| Compound | Symmetry | Case | Functional | Remark | Result |
|---|---|---|---|---|---|
| Li4InAsO6 | C2 | In_Li, site 2a at 0 0.67 0 | HSE | further charges may be stable | charge-state transition level (2+/+) referenced to the VBM 3.96 eV; charge-state transition level (2+/+) under the CBM 0.93 eV |
| V2WO8 | Cm | vanadium on the W site | DD-RSH-CAM | - | acceptor ionization energy (0/-) 1.88 eV; charge-state transition level (0/-) under the CBM 1.87 eV |
| Ag2BeSnSe4 | I-4 | F on Se's site | r²SCAN+rVV10 with HSE06 band edges | - | charge-state transition level (+/0) referenced to the VBM 0.51 eV; donor ionization energy (+/0) 0.92 eV; acceptor ionization energy (0/-) 0.56 eV; charge-state transition level (0/-) under the CBM 0.87 eV |
| HfO2 | Pca21 | interstitial H | HSE | - | charge-state transition level (+/-) referenced to the VBM 4.02 eV; charge-state transition level (+/-) under the CBM 2.07 eV |